vanadium(III) nitride (#187), niobium dopant on a vanadium site; DFT (r2SCAN); Bader charge of Nb 1.80 e; magnetic moment of Nb 0 μB; relaxation volume 5.4 Å³; shortest Nb-N distance 2.11 Å; shortest Nb-V distance 2.67 Å
an extra Nb atom in amorphous Ta4N, relaxed from the largest voids, mean over sites; DFT (r2SCAN) (remark: a learned potential made the glass); Bader charge of Nb (at the easiest hop's saddle) 0.44 e; Bader volume of Nb (at the easiest hop's saddle) 16.5 Å³; magnetic moment of Nb (at the easiest hop's saddle) 0 μB; distance from Nb to its nearest atom (at the easiest hop's saddle) 2.28 Å